DFT results

Crystal  Space group  Method  Volume [Å³ per atom]
Ac₂S₂Te  No. 164  PET-OMat-S (machine-learned potential)  33.6